First-principles data

ordered In0.125Ga0.875Te0.25Se0.75 (space group P3m1, trigonal) (+1.6% (0001) biaxial strain) was studied in HSE06+D3, where its volume per atom equals 28 Å³ per atom.
Within optB88-vdW, Ca3TiAl2O9 (space group P-3m1, trigonal) is found to have a DOS within ~0.4 eV of E_F of 0.464 states/eV per atom.
Within DFT-r2SCAN, Mn4NiC2As (space group P-6m2, hexagonal) (+1.6% (11-20) biaxial strain) is found to have a DOS within ~0.2 eV of E_F of 0.556 states/eV per atom, a degree of spin polarisation around E_F of -32.84 % and a largest local magnetic moment (spin contribution) of 2.948 μ_B.
Within MACE-MPA-0 (machine-learned potential), Fe7Ga (space group I4/mmm) is found to have an elastic stiffness constant C44 of 121.0 GPa, a Poisson's ratio ν_H in the Hill approximation of 0.305, a speed of sound (longitudinal, polycrystalline) of 6.069 km/s, a v_t (polycrystal) of 3.212 km/s and a θ_D from the mean sound velocity of 465.7 K.